DFT results

- H–Si(110) (one Si–H bond per top-layer atom), surface Si atom (bonded to 3 Si, and to F of the adsorbate; level with the adsorbate-free surface's top heavy atom; one of 2 alike) beside reacted XeF2 (split into Xe (with no bond to the surface) and 2 × F (on Si)), coverage 0.80 per nm²: r2SCAN on r2SCAN+rVV10 geometries (remark: other products may be lower) Q$_{Bader}$ of Si (ground state) 0.83 e, atoms-in-molecules (AIM) charge on Si with the core vacancy present and its charge counted -0.35 e
- clean (110)-oriented GaAs surface, Si atom (in ClH2Si; bonded to 2 H and Cl, and to As of the surface) of reacted SiH2Cl2 (split into ClH2Si (on As) and Cl (on Ga)), coverage 0.74 per nm²: r2SCAN on r2SCAN+rVV10 geometries (remark: other products may be lower) Q$_{Bader}$ of Si (ground state) 2.38 e, atoms-in-molecules (AIM) charge on Si with the core vacancy present and its charge counted 1.28 e, core-hole-induced increase in the adsorbate's Bader electron count (overestimates CT) 0.94
- CoSi$_{2}$(111) (bare, Si-Co-Si termination), surface Si atom (bonded to H, 3 Co and 3 Si; 0.1 Å below the adsorbate-free surface's top heavy atom) beside reacted SiH3(NEt2) (split into C4H12NSi (on Co and Si) and H (on Co and Si)), coverage 0.91 per nm²: r2SCAN on r2SCAN+rVV10 geometries (remark: other products may be lower) Q$_{Bader}$ of Si (ground state) 0.91 e, atoms-in-molecules (AIM) charge on Si with the core vacancy present and its charge counted -0.22 e
- 4H-carborundum (space group P6$_{3}$mc), oxygen substituting for carbon, 4H polytype, charge 0, on the C site with 4 Si at 1.89 Å: r2SCAN Q_Si (Bader, single atom at r = 3.4 Å from the defect centre) 2.73 e, Q_Si (Bader, single atom at r = 4.4 Å from the defect centre) 2.73 e, Q_Si (Bader, single atom at r = 4.6 Å from the defect centre) 2.71 e
- α-quartz silicon(IV) oxide (space group P3$_{2}$21), silicon self-interstitial, charge +2, atom: Si with 4 O at 1.58 to 1.78 Å, part of the defect: r2SCAN QTAIM atomic charge of Si in the ground state 3.21 e, Si Bader charge variation ΔQ with respect to the perfect lattice -0.02 e
- β-Si3N4(0001) with 6.0 NH2 and 6.0 NH per nm², Si atom (in C6H15O3Si; bonded to 3 O, and to N of the surface) of the adsorbed product of the step N-H* + Si(OEt)4 → N-Si(OEt)3* + EtOH, coverage 0.67 per nm²: r2SCAN on r2SCAN+rVV10 geometries (remark: the product may have lower forms) Q$_{Bader}$ of Si (ground state) 3.17 e, atoms-in-molecules (AIM) charge on Si with the core vacancy present and its charge counted 3.33 e, core-hole-induced increase in the adsorbate's Bader electron count (overestimates CT) 0.31
- clean p(2×2)-reconstructed Si$_{0.5}$Ge$_{0.5}$(100) surface with asymmetric dimers, Si atom (in H2ISi; bonded to 2 H and I, and to Ge of the surface) of reacted SiH2I2 (split into H2ISi (on Ge and Si) and I (on Si)), coverage 0.82 per nm²: r2SCAN on r2SCAN+rVV10 geometries (remark: one random arrangement of the alloy; other products may be lower) Q$_{Bader}$ of Si (ground state) 1.76 e
- hafnon (hafnium(IV) silicate), tin substituting for hafnium, charge -2, atom: Si with 4 O at 1.60 to 1.64 Å, 3.0 Å from the defect: r2SCAN QTAIM atomic charge of Si in the ground state 3.19 e, Si Bader charge variation ΔQ with respect to the perfect lattice 0.00 e
- a-InGaZnO$_{4}$ functionalized with OH at 6.9 groups/nm², Si atom (in H8NSi3; bonded to 3 H and N; one of 2 alike) of reacted trisilylamine (split into H8NSi3 (on O) and H (on Ga)), coverage 0.86 per nm²: r2SCAN on r2SCAN+rVV10 geometries (remark: one small patch, and a learned potential made the glass; the surface is metastable, as it has a lower form; other products may be lower) Q$_{Bader}$ of Si (ground state) 2.73 e, atoms-in-molecules (AIM) charge on Si with the core vacancy present and its charge counted 2.09 e, core-hole-induced increase in the adsorbate's Bader electron count (overestimates CT) 0.10, max–min spread in initial-state Si 2p3/2 chemical shifts among like atoms 0.08 eV
- clean NiSi(010) (Pnma setting, b the shortest axis), surface Si atom (bonded to 4 Ni and Si, and to C of the adsorbate; 0.2 Å above the adsorbate-free surface's top heavy atom) beside intact adsorbed acetone, coverage 0.89 per nm²: r2SCAN on r2SCAN+rVV10 geometries (remark: the thin slab distorts; the surface is metastable, as it has a lower form) Q$_{Bader}$ of Si (ground state) 0.80 e, atoms-in-molecules (AIM) charge on Si with the core vacancy present and its charge counted -0.17 e
- hydroxylated (001) surface of monoclinic HfO$_{2}$ with 7.6 bridging OH groups per nm², Si atom (in C3H9Si; bonded to 3 C, and to O of the surface) of reacted SiMe3Cl (split into C3H9Si (on O) and Cl (on Hf)), coverage 0.95 per nm²: r2SCAN on r2SCAN+rVV10 geometries (remark: other products may be lower) Q$_{Bader}$ of Si (ground state) 2.88 e, atoms-in-molecules (AIM) charge on Si with the core vacancy present and its charge counted 2.09 e, core-hole-induced increase in the adsorbate's Bader electron count (overestimates CT) 0.26
- sinoite (disilicon dinitride oxide), antimony substituting for silicon, charge -1: r2SCAN Q_Si (Bader, single atom at r = 3.1 Å from the defect centre) 3.13 e, Q_O (Bader, single atom at r = 3.1 Å from the defect centre) -1.65 e, average Bader charge of 2 Si atoms 3.3 Å from the defect center 3.12 e, Q_N (Bader, single atom at r = 3.4 Å from the defect centre) -2.31 e, Q_Si (Bader, single atom at r = 3.5 Å from the defect centre) 3.12 e, Q_N (Bader, single atom at r = 3.5 Å from the defect centre) -2.30 e
- clean (001)-oriented C54 TiSi$_{2}$ surface, surface Si atom (bonded to 2 Si and 4 Ti, and to C of the adsorbate; level with the adsorbate-free surface's top heavy atom) beside intact adsorbed acetic acid, coverage 0.64 per nm²: r2SCAN on r2SCAN+rVV10 geometries (remark: the thin slab distorts; the surface is metastable, as it has a lower form) Q$_{Bader}$ of Si (ground state) 0.11 e, atoms-in-molecules (AIM) charge on Si with the core vacancy present and its charge counted -0.59 e
- cubic diindium trioxide, silicon substituting for indium complexed with fluorine substituting for oxygen, charge +2, on the In site with 6 O at 2.13 to 2.23 Å, atom: Si with 4 O at 1.67 to 1.70 Å, part of the defect: r2SCAN QTAIM atomic charge of Si in the ground state 3.16 e
- gaseous (dimethylamino)trimethylsilane (SiMe3(NMe2)), Si atom (bonded to N and 3 C), isolated molecule: r2SCAN on r2SCAN+rVV10 geometries Q$_{Bader}$ of Si (ground state) 2.87 e, atoms-in-molecules (AIM) charge on Si with the core vacancy present and its charge counted 2.15 e
- amorphous Al$_{2}$O$_{3}$ bearing 7.2 fluorine atoms per square nanometer, Si atom (bonded to 4 F, and to O of the surface) of intact adsorbed SiF4, coverage 0.90 per nm²: r2SCAN on r2SCAN+rVV10 geometries (remark: one small patch, and a learned potential made the glass; the surface is metastable, as it has a lower form; at best metastable, as a reacted form is lower; a bond of the surface opens) Q$_{Bader}$ of Si (ground state) 3.27 e, atoms-in-molecules (AIM) charge on Si with the core vacancy present and its charge counted 3.54 e, core-hole-induced increase in the adsorbate's Bader electron count (overestimates CT) 0.32